{"compound": "Al₂InN₇Sc₄", "space_group": "R3̄m, No. 166", "system": "at 4.5 GPa", "method": "HSE06", "computed band gap [eV]": 1.78}
{"compound": "Ca4H6BrCl", "space_group": "C2/m", "system": "+1.5% uniaxial strain along [010]", "method": "PBEsol", "hole mass (harmonic mean over directions) [m_e]": 0.205, "energy relative to the unstrained cell [meV/atom]": 0.532, "uniaxial stress, positive in tension [GPa]": 1.093}
{"compound": "manganese sulfide (MnS)", "space_group": "P4₂/mnm, No. 136", "system": "at 2.5 GPa", "method": "r²SCAN", "electron effective mass [electron masses]": 1.61}
{"compound": "NbSn", "space_group": "I4/mmm, No. 139", "method": "optPBE-vdW", "density of states within about 0.2 eV of the Fermi level [states/eV per atom]": 0.782, "mean Fermi velocity [10⁵ m/s]": 3.441}
{"compound": "MgTiO3", "space_group": "P4mm", "method": "r²SCAN", "computed smallest direct gap [eV]": 3.698, "experiment": "MgTiO3 (geikielite, R-3): band gap = 3.7 eV"}
{"compound": "Al₄S₃Se₂Te", "space_group": "Cm, No. 8", "method": "rev-vdW-DF2", "volume [Å³ per atom]": 21.3}
{"compound": "Ba2Cu4Sn3Bi", "space_group": "P-4m2", "system": "+1% biaxial strain in the (100) plane", "method": "r²SCAN", "lattice constant c [Å]": 10.99, "density [g/cm³]": 7.457, "mean distance to the nearest neighbour [Å]": 2.864, "shortest distance from Ba to its first shell of neighbours [Å]": 3.498, "longest distance from Ba to its first shell of neighbours [Å]": 3.908, "strain normal to the (100) plane [%]": -0.857}
{"compound": "Bi₄S₉Sb₂", "space_group": "Cm, No. 8", "method": "r²SCAN+D3(BJ)", "volume [Å³ per atom]": 25.5}
{"compound": "PSnTe₃", "space_group": "P2₁/m, No. 11", "method": "PBEsol", "formation energy [eV per atom]": -0.03}
{"compound": "NbS₄V", "space_group": "C2/m, No. 12", "method": "r²SCAN+D3(BJ)", "computed band gap [eV]": 0.00}
{"compound": "Mn₃Ni₂Pt", "space_group": "Pmma, No. 51", "method": "PBEsol", "formation energy [eV per atom]": -0.02}
{"compound": "RuTi₃Zn₂", "space_group": "P4/mmm, No. 123", "system": "+1% uniaxial strain along [001]", "method": "WC", "density of states within about 0.2 eV of the Fermi level [states/eV per atom]": 0.473}